Computed values

ThSe (Fm-3m) was studied in r²SCAN+rVV10, where its compression modulus equals 111 GPa. Experiment gives ThSe (Fm-3m) a bulk modulus of 125 GPa. BaGdCuTe3 (No. 63) was studied in r²SCAN+rVV10, where its magnitude of the spin contribution to the gadolinium magnetic moment in the presence of SOC equals 6.99 μB.